{"formula": "one Cs atom on freestanding single-layer h-BN with an isolated N monovacancy", "case": "where it lands from below", "xc": "r2SCAN+rVV10", "Bader charge of Cs [e]": 0.84, "Hirshfeld moment of Cs [μB]": 0.00, "net spin moment [μB]": 0, "shortest Cs-N distance [Å]": 3.11, "shortest Cs-B distance [Å]": 3.12}